First-principles data

monoclinic CuIn5Te8 (copper indium telluride) (C2, #5) by DFT (r2SCAN) => r2SCAN high-frequency relative permittivity 9.77
monoclinic Li3Zn2SbO6 (C2/m, #12) by DFT (r2SCAN) => r2SCAN high-frequency relative permittivity 3.55
cubic Zn3BeTe4 (zinc beryllium telluride) (P-43m, #215) by DFT (r2SCAN) => r2SCAN high-frequency relative permittivity 7.58
orthorhombic Na2ZnSe2 (sodium zinc selenide) (Ibam, #72) by DFT (r2SCAN) => r2SCAN high-frequency relative permittivity 4.55
cubic Cd3BeTe4 (cadmium beryllium telluride) (P-43m, #215) by DFT (r2SCAN) => r2SCAN high-frequency relative permittivity 7.43
trigonal K3Sc(PO4)2 (P-3m1, #164) by DFT (r2SCAN) => r2SCAN high-frequency relative permittivity 2.79
tetragonal SiAs4Se8 (P-4, #81) by DFT (r2SCAN) => r2SCAN high-frequency relative permittivity 7.18
tetragonal LiBeAs (lithium beryllium arsenide) (P4/nmm, #129) by DFT (r2SCAN) => r2SCAN high-frequency relative permittivity 8.09
tetragonal Ag2BeGeSe4 (I-4, #82) by DFT (r2SCAN) => r2SCAN high-frequency relative permittivity 8.04
monoclinic AgPS3 (C2/m, #12) by DFT (r2SCAN) => r2SCAN high-frequency relative permittivity 6.31
monoclinic Rb4HgSe3 (rubidium mercury selenide) (Cc, #9) by DFT (r2SCAN) => r2SCAN high-frequency relative permittivity 3.92
baddeleyite-type NbON (P21/c) by DFT (r2SCAN) => r2SCAN high-frequency relative permittivity 9.40